DFT results

- YGa$_{3}$ [No. 166], substitutional cadmium on the gallium site (12-fold site), on 1 of 36 sublattice sites: r²SCAN electronic density of states near the Fermi level (within about 0.4 eV) 0.299 states/eV per atom
- MgHg3O2S2 [C2]: HSE06 theoretical band gap 0.65 eV
- Mn$_{2}$SSe$_{2}$ [No. 166]: rVV10 lattice parameter a 3.587 angstrom, cell parameter along the c axis 26.51 angstrom, crystallographic density D$_{x}$ 5.057 g/cm3, average nearest-neighbor distance 2.522 angstrom, average interlayer spacing 8.838 angstrom
- BaScCuTe3 [Cmcm], neutral H interstitial, 36-atom cell: PBEsol theoretical width of the largest electronic gap close to E$_{F}$ 0.321 eV, theoretical HOMO-LUMO gap 0.000 eV
- VNi$_{3}$(100) slab [No. 59], thickness t = 6.1 Å: r²SCAN average nearest-neighbor distance 2.404 angstrom, extent of the slab's atomic coordinates along the surface normal 4.054 angstrom, shortest nearest-neighbor distance 2.383 angstrom
- Ta$_{3}$W$_{2}$Mo$_{3}$ [No. 71]: HSE06 electronic density of states near the Fermi level (within about 0.2 eV) 0.399 states/eV per atom
- orthorhombic LaInO3 [Pnma], Re substituting for In, 12.5% Re: HSE06 lattice parameter a 5.965 angstrom, lattice parameter b 8.171 angstrom, cell parameter along the c axis 5.681 angstrom, average bond length at the dopant site (6 nearest neighbors) 2.102 angstrom, change in cell volume per atom -1.070 %
- Hf$_{4}$NiSn [No. 124]: r²SCAN+rVV10 electronic density of states near the Fermi level (within about 0.4 eV) 0.983 states/eV per atom
- Ba$_{3}$CoTa$_{2}$O$_{9}$ [No. 164], substitutional tin on the tantalum site, on 1 of 4 sublattice sites: HSEsol total spin moment per cell 7 μ_B, highest spin moment of any atom 3.136 μ_B
- C40 CrSi$_{2}$, substitutional tin on the silicon site, on 1 of 18 sublattice sites: r²SCAN lattice parameter a 4.417 angstrom, cell parameter along the c axis 6.380 angstrom, average bond length at the dopant site (10 nearest neighbors) 2.604 angstrom, change in cell volume per atom 3.427 %
- PdAuCuSn2, (11-20) film, about 9 Å thick (on the ordered crystal's own axes), with Sb for the outermost Sn: BEEF-vdW work function 4.68 eV
- ordered AlP$_{0.25}$As$_{0.25}$Sb$_{0.5}$(010) slab [No. 8], thickness t = 8.3 Å: HSEsol theoretical band gap 1.53 eV
- MgTiNi$_{2}$Sb$_{2}$ [No. 122], substitutional cobalt on the nickel site, on 1 of 8 sublattice sites: r²SCAN lattice parameter a 5.958 angstrom, cell parameter along the c axis 11.90 angstrom, average bond length at the dopant site (8 nearest neighbors) 2.560 angstrom, change in cell volume per atom -0.094 %
- Tl2ZrBr6 [R-3], sheet, 1 layer: mTASK IP 7.17 eV
- Pb3CdSnTe5 [Cm], (010) surface, 9.0 Å film: HSE06 electron affinity 3.71 eV
- ZrVN2 [P3m1]: LDA electronic density of states near the Fermi level (within about 0.4 eV) 0.618 states/eV per atom